Computed values

At the HSE06 on r2SCAN+rVV10 geometries level, layered hexagonal (held flat) Al0.75Sc0.25N with Mg on 2.08% of the cation sites and O on 2.08% of the anion sites (stress-free, one quasi-random Al35Sc12MgN47O cell) (remark: this method missed its lab check) shows a computed band gap (counting any defect levels) of 3.04 eV.
According to LC-ωPBE-D3(BJ)/SMD//B3LYP-D4, aqueous-phase scission of the silicon–germanium bond in SiH(GeH3)F-GeH3 (a molecular model for SiGe) by HF (with 3 extra explicit water molecules and 1 M etchant, via an associative route) (remark: this method missed its lab check) has a product-complex free energy at 25 °C, referenced to the free reactants of -58.4 kJ/mol.
According to HSE06-D3(BJ)//r2SCAN+rVV10, tetrakis(tert-butoxo)hafnium adsorbed on a full inhibitor layer of trimethoxy(propyl)silane (bound by Si(nPr)(OMe)3 + H* → SiC5H13O2* + CH4O; 2.5 per nm²) on amorphous HfO2 with 6.7 OH per nm² (1.19 nm² cell) (remark: not checked against measurements; crowded by its periodic images; one patch of a glass that a learned potential made) has a molecular adsorption energy (negative if bound) of -0.95 eV.
At the DFT (PBEsol) level, monoclinic (P21/c) ZrO2 with Ge on 6.25% of the cation sites (clamped to the polar phase's (111) plane at +3% biaxial strain, in its own lowest orientation, one quasi-random Zr30Ge2O64 cell) (remark: not checked against measurements) shows a mean static relative permittivity at constant strain of 22.3, a clamped out-of-plane static dielectric constant, long axis tilted ~55° and 2-fold axis ~55° from the film normal, the normal lying within the obtuse angle of 22.0, an average high-frequency dielectric constant ε∞ of 5.42, a smallest principal value of εr^S (static) of 18.0, an intermediate principal static κ at fixed strain of 23.3 and a highest principal component of the static clamped-strain permittivity of 25.6.
According to PBEsol on r2SCAN geometries, Ir_i in a-SiN:H ([H] = 20 at.%) (electron chemical potential at midgap) (remark: not checked against measurements; the glass is a bond-switching model; no lower charge was tried; this method may prefer other sites) has a lowest-energy charge state of -1 e.
At the r2SCAN+rVV10 + harmonic transition-state theory on rescaled rev-vdW-DF2 geometries and vibrations level, B diffusion toward the bulk at the Ta(110) surface (1.6 B atoms/nm², from the lowest-energy site within 2.15 Å below the surface to the lowest-energy site at a depth of 2.15–4.3 Å) (remark: not checked against measurements) shows a log10 of the rate coefficient in 1/s at 200 °C of -4.1, a log10 of the rate coefficient in 1/s at 300 °C of -1.1 and a log10 of the rate coefficient in 1/s at 400 °C of 1.1.
According to DFT (r2SCAN), an O atom (bonded to 2 In, 1 Ga and 1 Zn; 2.84 Å from the defect) at an O vacancy holding one H (charge +1; as H on metal; the missing O was bonded to 2 In, 1 Ga and 1 Zn; nearest metals Zn at 2.1 Å, Ga at 2.2 Å, In at 2.6 Å, In at 2.7 Å and Ga at 3.3 Å) in low-density a-InGaZnO4 model with ρ = 4.75 g·cm⁻³ (remark: such values missed their lab check; a learned potential made the glass) has a ¹⁷O NMR quadrupolar coupling parameter C_Q of 3.03 MHz and an EFG asymmetry parameter η of 0.43.
According to HSE06+rVV10 on r2SCAN+rVV10 geometries, isolated Cr atom on a suspended pristine 1H-MoTe2 monolayer (remark: not checked against measurements; the top is a crossing of two electronic states; assumes that the spin changes freely) has a cross-layer diffusion barrier from the global-minimum site of 2.12 eV.
At the rev-vdW-DF2//r2SCAN+rVV10 level, an inhibitor layer of acetic acid (bound by AcOH + OH* → C2H3O2* + H2O) on model native oxide of Mo: a-MoO3, 4.1 OH nm⁻² (1.46 nm² supercell) (remark: r2SCAN+rVV10 missed its lab check on layers' densities and losses; one patch of a glass that a learned potential made; the full layer is unfavourable at 200 °C and 100 Pa) shows a saturation density of molecules, until sites are exhausted or further molecules bind over 0.6 eV more weakly than the first of 3.4 molecules per nm².
At the rev-vdW-DF2 level, CCHCHC(C)CHC on the (111) surface of rhodium (remark: this method missed its lab check) shows a formation energy referenced to gas-phase CH4 and H2 of 7.35 eV.
According to DFT (r2SCAN), an O atom (bonded to 3 In and 1 Zn; 2.89 Å from the defect) at an O vacancy (charge 0; the missing O was bonded to 2 In and 2 Zn; nearest metals Zn at 1.7 Å, In at 1.7 Å, In at 2.3 Å, Zn at 3.0 Å and Ga at 3.5 Å) in amorphous mixed oxide of indium, gallium and zinc in the atomic proportions 1:1:2 (remark: not checked against measurements; a learned potential made the glass; the structure isn't a minimum in HSE06; with the core hole its sign may differ) has an initial-state O 1s binding energy relative to the average for oxygen in the defect-free film of 0.24 eV and an O 1s binding energy shift without final-state effects, relative to the same atom in the absence of the defect of -0.02 eV.
According to ωB97X-D3(BJ), gaseous TeCl3⁺ (singlet, cation of: tellurium trichloride) has a harmonic wavenumber of normal mode 1 of 6 in order of increasing frequency of 142 cm⁻¹, a harmonic wavenumber of normal mode 2 of 6 in order of increasing frequency of 142 cm⁻¹, a harmonic wavenumber of normal mode 3 of 6 in order of increasing frequency of 173 cm⁻¹, a harmonic wavenumber of normal mode 4 of 6 in order of increasing frequency of 438 cm⁻¹, a harmonic wavenumber of normal mode 5 of 6 in order of increasing frequency of 438 cm⁻¹ and a harmonic wavenumber of normal mode 6 of 6 in order of increasing frequency of 450 cm⁻¹.
According to HSE06-D3(BJ)//r2SCAN+rVV10, the reaction Ga(CH3)3* → Ga vacancy + Ga(CH3)3(g) at a top Ga atom (originally bonded to 3 F and 2 O) on fluorinated β-Ga2O3(010), with 11.6 F per nm² (1.37 nm² cell) (remark: not checked against measurements; a state may be metastable; the surface is metastable, as it has a lower form) has a desorption energy (E_des) of the etch product of 2.56 eV.
At the PBEsol ΔSCF on r2SCAN geometries level, an oxygen divacancy in sinoite (Si2N2O) (charge -2, atom: N with 3 Si at 1.70 to 1.76 Å, 2.7 Å from the defect) (remark: such values missed their lab check) shows a N 1s core-level shift relative to the perfect crystal of -2.10 eV.
According to LAK on r2SCAN geometries, a Ga atom (neighbours O at 1.89, 1.89, 1.93 and 1.97 Å; H at 1.65 Å; nearest metal Ga at 3.00 Å; 1.65 Å from the defect) at interstitial H (charge -1; as H on metal; nearest metals Ga at 1.7 Å, Ga at 2.2 Å, In at 2.3 Å, In at 2.9 Å and Ga at 3.1 Å) in amorphous indium-gallium oxide (1:1 In:Ga) (remark: such values missed their lab check; a learned potential made the glass; usually not the lowest form at this charge; includes a lasting rearrangement of the glass) has a C_Q(⁷¹Ga) of 23.6 MHz and an EFG asymmetry parameter η of 0.46.
At the DFT (r2SCAN) level, Mg on Ga's site at the intrinsic stacking fault on (111) in GaSb (space group F-43m) (charge -1) shows a magnesium Bader net charge at the nearest site to the fault plane of 1.54 e, a distance between magnesium and its closest atom, for Mg on the site nearest the fault plane of 2.748 angstrom, a Q_Bader(Mg), far from the fault of 1.54 e and a Mg nearest-neighbour distance far from the fault plane of 2.738 angstrom.